Computed values

We ran r2SCAN+D3(BJ) on Si substituting for Te (Si_Te) in skippenite (Bi2Se2Te) (site fraction 1/7) and found that its substitution energy is 3.20 eV.

When IrPdSi2(010) [Pmc21, #26] (12.1 Å thick layer) is calculated with MVS, the computed band gap is 0.00 eV.

When CaZnSiGeN4 [I-4, #82] is calculated with N12 (remark: doubtful), the hole mass (harmonic mean over directions) is 1.888 m_e.

We ran BEEF-vdW on Ga substituting for Zn (Ga_Zn) (site 1 of 5) in FeZn13 [C2/m, #12] (doped with 3.85% gallium) and found that its density of states within about 0.4 eV of the Fermi level is 0.297 states/eV per atom.

When Mn4VPtC2 [Immm, #71] is calculated with MACE-MPA-0 (machine-learned potential) (remark: doubtful: it relaxed to a cell whose proportions differ from the given one's by over 8%), the volume is 10.5 Å³/atom.

When K2Li2ThS4 [C2/m, #12] is calculated with PET-MAD-S 1.6 (machine-learned potential) (remark: without LO-TO splitting), the highest zone-center phonon is 403 cm-1.

We ran HSEsol on Ca3InGa(001) [Cmcm, #63] (10.5 Å thick layer) and found that its density of states within about 0.2 eV of the Fermi level is 0.502 states/eV per atom.

When TaWMo2(010) [Imm2, #44] (9.0 Å thick layer) is calculated with vdW-DF-cx, the work function is 4.35 eV.